Calculated properties

TiNbMo (space group Fmm2, No. 42)
functional: DFT (r2SCAN)
absorption cross section per particle volume (C_abs/V) for a small sphere immersed in water, 400 to 700 nm: 13 μm²/μm³
absorption cross section per particle volume (C_abs/V) for a small sphere immersed in water, 700 to 1350 nm: 3.6 μm²/μm³

MnIr₂Pt (space group P4/mmm, No. 123)
functional: DFT (r2SCAN)
absorption cross section per particle volume (C_abs/V) for a small sphere immersed in water, 400 to 700 nm: 9.6 μm²/μm³
absorption cross section per particle volume (C_abs/V) for a small sphere immersed in water, 700 to 1350 nm: 2.8 μm²/μm³

ScRh₂Si (space group I4/mmm, No. 139)
functional: DFT (r2SCAN)
absorption cross section per particle volume (C_abs/V) for a small sphere immersed in water, 400 to 700 nm: 14 μm²/μm³
absorption cross section per particle volume (C_abs/V) for a small sphere immersed in water, 700 to 1350 nm: 4.2 μm²/μm³

Zr₅TaSb₂ (space group I4/mcm, No. 140)
functional: DFT (r2SCAN)
absorption cross section per particle volume (C_abs/V) for a small sphere immersed in water, 400 to 700 nm: 15 μm²/μm³
absorption cross section per particle volume (C_abs/V) for a small sphere immersed in water, 700 to 1350 nm: 4.7 μm²/μm³

Pd₃Au (space group I4/mmm, No. 139)
functional: DFT (r2SCAN)
absorption cross section per particle volume (C_abs/V) for a small sphere immersed in water, 400 to 700 nm: 18 μm²/μm³
absorption cross section per particle volume (C_abs/V) for a small sphere immersed in water, 700 to 1350 nm: 3.5 μm²/μm³

MoRh₂Cu (space group I4/mmm, No. 139)
functional: DFT (r2SCAN)
absorption cross section per particle volume (C_abs/V) for a small sphere immersed in water, 400 to 700 nm: 6.4 μm²/μm³
absorption cross section per particle volume (C_abs/V) for a small sphere immersed in water, 700 to 1350 nm: 3.1 μm²/μm³

TiVMn₂ (space group P4/mmm, No. 123)
functional: DFT (r2SCAN)
absorption cross section per particle volume (C_abs/V) for a small sphere immersed in water, 400 to 700 nm: 11 μm²/μm³
absorption cross section per particle volume (C_abs/V) for a small sphere immersed in water, 700 to 1350 nm: 5.8 μm²/μm³

Zr₅Ru₄In (space group P4/mmm, No. 123)
functional: DFT (r2SCAN)
absorption cross section per particle volume (C_abs/V) for a small sphere immersed in water, 400 to 700 nm: 11 μm²/μm³
absorption cross section per particle volume (C_abs/V) for a small sphere immersed in water, 700 to 1350 nm: 4.0 μm²/μm³